Simulation summary

formula  system  theory  remark  defect transition level (+2/+1) above EV of GaAs [eV]
oxygen vacancy near the interface between Al₂O₃ and As-terminated GaAs(001)  2.2 Å from the upper As-terminated (001) face of GaAs, interface 1, into amorphous Al₂O₃, 4 Al bonded  r²SCAN  one site in one model; a metastable level in HSE06; a nearby site is lower; a lower state of another sort isn't counted; includes a wider rearrangement of the stack; not converged with the cell's size; a lower structure may be missing; the same calculation in HSE06 missed its lab check  0.07